First-principles data

## ordered Ba0.75Ca0.25O (Pm-3m, cubic)
DFT-PBEsol results
remark: doubtful: two programs disagree under PBEsol
formation energy per atom: -2.6 eV per atom

## Mn2Rh6B (Fm-3m), (111) surface, 13.4 Å film
DFT-HSE06 results
remark: doubtful: it includes the strain energy of another functional's geometry
specific surface energy: 1.9 J m-2

## Pd5S2 (001) (C2/c, monoclinic), 5.3 Å thin film
DFT-r2SCAN results
avg. NN distance rNN: 2.291 Å
film thickness measured between the outermost atomic centers: 4.864 Å
separation of the closest pair of atoms: 2.215 Å

## RbKAg2Te2 (P-3m1)
r2SCAN+D4 results
electron effective mass m*: 0.11 mₑ

## Pt7Sc3Si4 (P-1, triclinic)
DFT-r2SCAN results
electronic DOS in a window of about ±0.4 eV centered on the Fermi energy: 0.416 states/eV per atom

## Cu4In3AlO8 (C2/m), neutral In vacancy (site 1 of 2), 32-atom cell
PBEsol+DMFT results
maximum dynamically screened moment of a d shell in the paramagnetic state: 0.006 μ_B
maximum short-time (τ = 0) d-shell moment: 0.322 μ_B

## LaPbSbO6 (P312), neutral O vacancy, 27-atom cell, from the pure elements
DFT-r2SCAN results
formation energy: 2.6 eV

## Mg13Mn (C2/m), (010) surface, 8.7 Å film
DFT-r2SCAN results
remark: not the ground state
avg. NN distance rNN: 2.963 Å
film thickness measured between the outermost atomic centers: 7.408 Å
separation of the closest pair of atoms: 2.871 Å

## GaIn2Mg (F222, orthorhombic)
DFT-PBEsol results
volume per atom: 22 Å³ per atom

## Al2FeV (Fmmm, orthorhombic)
PBEsol+DMFT results
maximum dynamically screened moment of a d shell in the paramagnetic state: 1.466 μ_B
maximum short-time (τ = 0) d-shell moment: 2.216 μ_B
quasi-particle mass in units of the bare band mass: 2.900

## Au4CuInSn6 (R3, rhombohedral), neutral Au vacancy (V_Au) (site 4 of 4), 24-atom supercell, elemental reference states
r2SCAN+SOC results
remark: doubtful: it includes the strain energy of another functional's geometry
formation energy: 0.7 eV

## Cu3AsSe4 (I-42m), Cd substituting for As, 1 in 4
DFT-PBEsol results
ΔE_sub: -0.5 eV

## MnNi5, film, in (10-10) orientation,, ~7 Å thick ({11-20} of the parent hexagonal lattice)
PBEsol+DMFT results
maximum dynamically screened moment of a d shell in the paramagnetic state: 3.534 μ_B
maximum short-time (τ = 0) d-shell moment: 3.686 μ_B

## FrZnI3 (Cmc21)
PET-MAD-S 1.6+D3(BJ) (machine-learned potential) results
wavenumber of the lowest-lying optical phonon at the Brillouin zone centre (negative if imaginary): 19.37 cm^-1

## AsCNbZr (11-20) (P-3m1, trigonal), 5.0 Å thin film
BEEF-vdW results
remark: doubtful: it includes the strain energy of another functional's geometry
specific surface energy: 2.2 J m-2

## ordered Cd0.5Hg0.5S (Pmc21, orthorhombic), substitutional Sb impurity at the S site (Sb_S) (site 2 of 2), sublattice concentration 1/16
DFT-r2SCAN results
ΔE_sub: 2.3 eV

## Au2GaMn (Fm-3m, cubic), substitutional Ge impurity at the Ga site (Ge_Ga), sublattice concentration 1/8
DFT-r2SCAN results
electronic DOS in a window of about ±0.4 eV centered on the Fermi energy: 0.339 states/eV per atom
electron spin polarization in an energy window around EF: -22.08 %
largest single-site spin moment (m_max): 4.278 μ_B

## Mg3SnZn2 (P4/mmm, tetragonal), neutral Zn vacancy (V_Zn), 54-atom supercell, elemental reference states
DFT-r2SCAN results
formation energy: 0.3 eV

## MnSn (10-11) (P6/mmm, hexagonal), 10.6 Å thin film
DFT-HSE06 results
work function: 4.4 eV

## titanium trisulphide, neutral Ti on the S site (Ti_S) (4-fold site) in a sheet, supercell of 32 atoms
DFT-HSE06 results
thickness between the outermost atoms: 5.659 Å
average outward displacement of the defect's nearest neighbors: 0.289 Å
maximum change in position of a host atom: 0.486 Å

## NbPb2 (Fddd, orthorhombic)
DFT-PBEsol results
bulk modulus: 94 GPa

## Bi3AsSe3 (P21/m), (010) surface, 6.3 Å film
DFT-r2SCAN results
electron affinity (EA): 4.7 eV

## AlIrTh (P31m, trigonal), substitutional Ru impurity at the Ir site (Ru_Ir) (next to 3 Al and 6 Th), sublattice concentration 1/9
MACE-MPA-0 (machine-learned potential) results
ΔE_sub: 0.9 eV

## Hf3N6Sc2Y (010) (C2/m, monoclinic), 9.6 Å thin film
DFT-HSE06 results
computed band gap: 0.0 eV